Computed values

## bare Si(100), with buckled dimers (p(2×2)), one impact of a neutral 50 eV Xe atom, incident along the normal, aimed at a point 0.1 Å from the highest Si atom, on a line that passes 0.10 Å from Si at the top and 1.82 Å from Si 1.4 Å below the top, slab at 0 K
RPBE on r2SCAN geometries results
remark: not checked against measurements; the slab is thin for this impact; not converged with the k-mesh; one trajectory, not a mean
lasting energy change (of the relaxed slab holding the Xe and whatever left it, at rest, over the untouched slab and the free projectile): 14.73 eV

## fluorinated monoclinic HfO2(-111), with 18.3 F per nm², one impact of a neutral 25 eV Ne atom, incident along the normal, on a line that passes 1.14 Å from F 1.0 Å above the top and 1.30 Å from Hf 0.5 Å below the top, slab at 0 K
PBEsol on r2SCAN geometries results
remark: not checked against measurements; one trajectory, not a mean
lasting energy change (of the relaxed slab holding the Ne and whatever left it, at rest, over the untouched slab and the free projectile): 2.72 eV